Computed values

We ran HSE06 with spin-orbit coupling on Ag2HgGeTeSe3 (Cm) and found that its HSE06 spin-splitting energy ΔE at the CBM is 20 meV, its HSE06 k-linear spin-splitting coefficient at the CBM is 1.26 eV Å, its Rashba-like share of the spin pattern at the bottom of the conduction band (HSE06 hybrid functional) is 70 %, its fraction of the CBM spin texture along a single axis (HSE06) is 93 %, its overall proportion of CBM spin polarization along one axis from HSE06 is 93 % and its HSE06 VBM valley splitting is 0.000 meV.